Computed values

Compound	Case	Theory	Remark	r‡(C–O) for the reacting atoms [Å]	r‡(O–H) for the reacting atoms [Å]
ZnO(0001) (wurtzite, hydroxylated, bridging OH 5.6/nm²)	reaction Ru(tmm)(CO)3 → RuC7H6O3* (in which the surface's O-H bond parts; Ru(tmm)(CO)3 = tricarbonyl(trimethylenemethane)ruthenium) at a full inhibitor layer of (dimethylamino)trimethylsilane (bound by SiMe3(NMe2) + H* → SiC3H9* + C2H7N; 2.8 per nm²), less one molecule per cell,, 1.44 nm² of surface per supercell	r2SCAN+rVV10	the polar slab has an unscreened field	1.36	1.29
hydroxylated hexagonal La2O3(0001), with 10.0 OH per nm²	reaction Ru(tmm)(CO)3 → RuC7H6O3* (in which the surface's O-H bond parts; Ru(tmm)(CO)3 = tricarbonyl(trimethylenemethane)ruthenium) at a full inhibitor layer of aniline (bound by aniline + OH* → C6H6N* + H2O; 3.3 per nm²), 1.20 nm² cell	r2SCAN+rVV10	the inhibitors move aside, over an unknown barrier; the slab has a lower form; the surface has many forms, and lower ones may exist	1.76	0.99